Task: estimate the phonons alone in PBEsol, with the spins held in order, at 300 K result for D03 triiron silicide.
Answer: phonon-limited mean free path of electrons at 300 K 4.9 nm

Task: estimate the phonons alone in PBEsol, with the spins held in order, at 300 K result for Heusler Rh2MnSn (space group Fm-3m).
Answer: phonon-limited mean free path of electrons at 300 K 13.2 nm and phonon-limited resistivity at 300 K 14.16 μΩ cm